First-principles data

When the (103) surface of V6O11 (space group P-1) (on: cation) is calculated with r2SCAN+U, the adsorption energy of CO on a metal or metalloid ion is -0.72 eV.
When the (001) surface of orthorhombic CaTiO3 (space group Pnma) is calculated with DFT-r2SCAN, the adsorption energy of CO on a metal or metalloid ion is -0.33 eV.
We ran DFT-r2SCAN on the (010) surface of BaGd2NiO5 (space group Immm) and found that its adsorption energy of CO on a metal or metalloid ion is -0.31 eV.
We ran r2SCAN+U on the (001) facet of monoclinic trivanadium pentoxide (space group P2/c, no. 13) and found that its adsorption energy of CO on a metal or metalloid ion is -0.75 eV.
When the (100) surface of Bi2CoTcO6 (space group C2/c) is calculated with r2SCAN+U, the adsorption energy of CO on a metal or metalloid ion is -1.06 eV.
We ran r2SCAN+U on the (112̄0) facet of pyrophanite (manganese metatitanate) (on: cation) and found that its adsorption energy of CO on a metal or metalloid ion is -0.46 eV.
We ran r2SCAN+U with 3 eV on V on the (101̄2) facet of trigonal Mg₂VO₃ (space group P3̄m1, no. 164) (on: cation, u: V 3) and found that its adsorption energy of CO on a metal or metalloid ion is -0.82 eV, its adsorption energy of H2O on a metal or metalloid ion is -0.69 eV and its adsorption energy of CO on a metal or metalloid ion less that of H2O is -0.14 eV.
We ran r2SCAN+U on the (121) facet of orthorhombic SmVO₃ and found that its adsorption energy of CO on a metal or metalloid ion is -0.90 eV.
We ran DFT-r2SCAN on the (11-2) surface of Li3Cr2VO6 (space group C2/m) (on: cation) and found that its adsorption energy of CO on a metal or metalloid ion is -0.87 eV, its adsorption energy of H2O on a metal or metalloid ion is -0.82 eV and its adsorption energy of CO on a metal or metalloid ion less that of H2O is -0.05 eV.
When the (001) facet of monoclinic Ba₅Nb₂O₉(O₂) (space group C2/c, no. 15) is calculated with DFT-r2SCAN, the adsorption energy of CO on a metal or metalloid ion is -0.30 eV.